When MgGaTe2I (space group P2/m) is calculated with PBE, the V/N is 33.2 Å3/atom. We ran GFN1-xTB (tight binding) on InGa5P3As3 (space group Pm) (-1.5% uniaxial strain along [100]) and found that its V/N is 23.3 Å3/atom.